YCo2Ge2 (I4/mmm), (1 0 0) surface plane, film 5.9 angstroms in thickness by MACE-MPA-0 (machine-learned potential) => specific surface energy 1.7 J/m²